Computed values

| crystal | symmetry | case | theory | remark | result |
|---|---|---|---|---|---|
| NiRhCo8Pt | Cm | - | DFT (r2SCAN) | - | magnetic moment 1.6 μB per atom |
| tetragonal FePt2Zn | P4/mmm | (110) surface, 3.9 Å film | DFT (PBEsol) | doubtful | spin polarisation near the Fermi level -48.02 % |
| Mn4GaAl | - | (100) film, about 8 Å thick ({110} on the underlying tetragonal axes) | DFT (r2SCAN) | - | magnetic moment 1.9 μB per atom |
| monoclinic barium metaniobate | C2/m | neutral Cu interstitial (Cu_i), 27-atom cell | DFT (PBEsol) | doubtful | net spin moment of the cell 0.106 μB; largest spin moment on one atom 0.021 μB |